Within r2SCAN, oxygen vacancy with incorporated fluorine near the interface between amorphous ZrO$_{2}$ and the amorphous Al$_{2}$O$_{3}$ beneath it (within non-crystalline Al$_{2}$O$_{3}$, 0.1 Å from interface no. 1) (remark: one site in one model; the glass itself may hold the carrier; the defect moves or rebonds away from this site; includes a wider rearrangement of the stack; the same calculation in HSE06 missed its lab check) is found to have a +1/-1 CTL referenced to the VBM of amorphous ZrO$_{2}$ of 3.76 eV.